With HSE06 on r²SCAN geometries, we obtain for a Ga atom (bonded to 4 O; 4.00 Å from the defect) at interstitial H (charge +1; as a hydroxyl; nearest metals Ga at 2.3 Å, In at 2.8 Å, In at 2.9 Å, In at 3.2 Å and In at 3.3 Å) in low-density amorphous InGaZnO₄ (5.53 g/cm³) (remark: such values missed their lab check; a learned potential made the glass) a ⁷¹Ga NMR quadrupolar coupling parameter C_Q of 18.6 MHz.